DFT-r2SCAN run on Pb-substituted SiGe (F-43m, Si-site dopant fraction 6.25%, dopant concentration 1.5×10²¹ cm⁻³), ordered alloy, periodic array of neutral dopants, at the undoped r2SCAN lattice (remark: not checked against measurements) finished: mean linear lattice strain if the cell were freed = 0.772 %, linear lattice strain per dopant density = 5.27 Å³, calculated change in the band gap from the dopants' lattice strain alone = 0.036 eV
DFT-r2SCAN run on 3C-SiC (F-43m) containing 3.0×10²¹ cm⁻³ of substitutional Al_C (6.25% of the C sublattice), periodic array of neutral dopants, at the undoped r2SCAN lattice (remark: not checked against measurements) finished: mean linear lattice strain if the cell were freed = 1.877 %, linear lattice strain per dopant density = 6.21 Å³, calculated change in the band gap from the dopants' lattice strain alone = 0.037 eV
DFT-r2SCAN run on Ge (Fd-3m) with Si on 1.56% of the Ge sites (6.8×10²⁰ cm⁻³), periodic array of neutral dopants, at the undoped r2SCAN lattice finished: mean linear lattice strain if the cell were freed = -0.073 %, linear lattice strain per dopant density = -1.07 Å³
DFT-r2SCAN run on InGaZnO4 (R3m) with La on 25% of the In sites (3.1×10²¹ cm⁻³), crystal with Ga and Zn in separate layers, periodic array of neutral dopants, at the undoped r2SCAN lattice (remark: not checked against measurements) finished: mean linear lattice strain if the cell were freed = 1.116 %, lattice strain along c if the cell were freed = -0.524 %, lattice strain perpendicular to c if the cell were freed = 1.937 %, linear lattice strain per dopant density = 3.64 Å³, calculated change in the band gap from the dopants' lattice strain alone = -0.088 eV